## Co4Ni2Pd3 [C2/m]
DFT-HSE06 results
calculated energy band gap: 0.00 eV

## Ir2PtV [P4/mmm]
DFT-r2SCAN results
electric field gradient V_zz at V: 0.67 ×10²¹ V/m²
asymmetry parameter of the electric field gradient at V: 0.00
V NQCC (absolute value): 0.846 MHz
maximum vanadium nuclear quadrupole resonance (NQR) frequency: 0.181 MHz

## KCeAuSe3 [Cmcm]
r2SCAN+rVV10 shifted to the HSE06 gap results
long-wavelength refractive index: 2.78
high-frequency dielectric constant: 7.73
index of refraction n for 589 nm light: 3.63
zero-frequency electronic birefringence Δn(0): 0.436
optical birefringence at 589 nm: 1.411
direct absorption edge (α = 1 μm⁻¹): 1.78 eV

## Fe5Si4Y2 [Fmmm]
DFT-r2SCAN results
heat of formation: -0.41 eV atom⁻¹

## HfPdRhZr [F-43m]
DFT-r2SCAN results
Fermi-level density of states: 0.83 per eV per atom

## Nb5RhTe12 [C2/m]
r2SCAN+rVV10 results
bare plasma frequency ω_pl: 2.62 eV
root mean square (RMS) electron velocity on the Fermi surface: 4.04 ×10⁵ m/s
electrical resistivity times electron MFP: 30.8 ×10⁻¹⁶ Ω m²
ω_p,min: 0.55 eV
largest intraband plasma frequency: 3.26 eV
electrical resistivity times electron mean free path (ρ·λ) for transport along the best axis: 20.4 ×10⁻¹⁶ Ω m²

## NASICON-type AgO12P3Ti2
DFT-r2SCAN results
elastic tensor component C11: 232 GPa
elastic tensor component C12: 105 GPa
elastic tensor component C13: 99.0 GPa
elastic tensor component C33: 192 GPa
elastic tensor component C44: 56.1 GPa
elastic tensor component C14: -11.0 GPa

## Rb6AgF8 [P-1]
DFT-r2SCAN results
V/N: 20.5 Å3/atom

## Au5InSi [P4/mmm]
DFT-r2SCAN results
Fermi-level DOS including spin-orbit effects: 0.30 per eV per atom

## BaGe2YZn2 [P-3m1]
DFT-r2SCAN results
Fermi-level density of states: 0.61 per eV per atom

## Cr4ZnGeC2 [P-6m2]
DFT-r2SCAN results
mean Bader atomic volume of chromium: 9.8 Å3
mean Bader atomic volume of zinc: 17.8 Å3
mean Bader atomic volume of germanium: 18.4 Å3
mean Bader atomic volume of carbon: 10.3 Å3

## Br2Se2V [P-1]
r2SCAN+rVV10 results
DOS effective mass m*_DOS (holes): 1.8 m₀
effective valence band density of states (300 K): 6.1e+19 per cm³
separation of the two highest valence bands in the VBM spin channel: 0.22 eV